Calculated properties

rev-vdW-DF2 run on SiH₄* dissociation into SiH₃* and H* on Si-terminated Mo₃Si(110) with 7.4 preadsorbed Br atoms per nm², 1.35 nm² cell finished: Si–H distance in the transition state, breaking bond = 2.20 Å, magnitude of the TS imaginary frequency with the slab atoms held fixed = 521 cm^-1, total net Bader charge of the adsorbed species in the TS geometry = -0.28 e, zero-point vibrational energy correction to the forward reaction barrier = -0.05 eV
rev-vdW-DF2 run on dissociation of adsorbed Si₃H₈ into adsorbed SiH₃SiH₂SiH₂ and H on Ni/Si-terminated NiSi(111) with 6.9 preadsorbed Cl atoms per nm², 1.16 nm² cell finished: Si–H distance in the transition state, breaking bond = 2.09 Å, magnitude of the TS imaginary frequency with the slab atoms held fixed = 493 cm^-1, total net Bader charge of the adsorbed species in the TS geometry = 0.04 e, zero-point vibrational energy correction to the forward reaction barrier = -0.09 eV
rev-vdW-DF2 run on reaction SiH3N(CH3)2* → SiH2N(CH3)2* + H* on Si-terminated CoSi2(111) precovered with 2.7 Me-amd per nm², 1.49 nm² cell, Me-amd: N,N'-dimethylacetamidinate (remark: the layer has a lower arrangement that the search missed) finished: Si–H distance in the transition state, breaking bond = 1.70 Å, magnitude of the TS imaginary frequency with the slab atoms held fixed = 159 cm^-1, total net Bader charge of the adsorbed species in the TS geometry = -0.35 e, zero-point vibrational energy correction to the forward reaction barrier = -0.07 eV
rev-vdW-DF2 run on SiH₂* → SiH* + H* on the Si-terminated tetragonal MoSi₂(112) surface finished: Si–H distance in the transition state, breaking bond = 2.00 Å, magnitude of the TS imaginary frequency with the slab atoms held fixed = 447 cm^-1, total net Bader charge of the adsorbed species in the TS geometry = -0.19 e, zero-point vibrational energy correction to the forward reaction barrier = -0.06 eV
rev-vdW-DF2 run on elementary step Si₃H₈* → SiH₃SiHSiH₃* + H* on CoSi(100) (Co/Si termination) precovered with 1.9 cyclopentadienyl (Cp) per nm², 1.56 nm² cell finished: Si–H distance in the transition state, breaking bond = 2.50 Å, magnitude of the TS imaginary frequency with the slab atoms held fixed = 496 cm^-1, total net Bader charge of the adsorbed species in the TS geometry = -0.25 e, zero-point vibrational energy correction to the forward reaction barrier = -0.07 eV
rev-vdW-DF2 run on hydrogen loss from adsorbed SiH₃CH₃ (SiH₃CH₃* → SiH₂CH₃* + H*) on the Si-terminated C54-TiSi₂(111) slab carrying 3.7 preadsorbed N(CH₃)₂/nm², 1.36 nm² cell (remark: the barrier may be too high, as the path starts above the reactants' lowest state; the layer rearranges into a higher form than its reference, and a lower one may exist) finished: Si–H distance in the transition state, breaking bond = 1.65 Å, magnitude of the TS imaginary frequency with the slab atoms held fixed = 74 cm^-1, total net Bader charge of the adsorbed species in the TS geometry = -0.25 e, zero-point vibrational energy correction to the forward reaction barrier = -0.04 eV